Simulation summary

## ordered Sr0.2Ca0.8O(101) [C2/m, #12], atoms: as cut
band alignment in G0W0 (on r2SCAN's bands) results
ionisation energy by G0W0: 5.89 eV
electron affinity by G0W0: -0.39 eV